formula; case; theory; distance from the Sn atom to its nearest neighbour, N (charge -4) [Å]; displacement of the Sn atom from the lattice site (charge -4) [Å]
α-Si₃N₄; substitutional tin impurity at the silicon site, on the 6c site with 4 N neighbours at a mean 1.74 Å; HSE06; 2.09; 0.51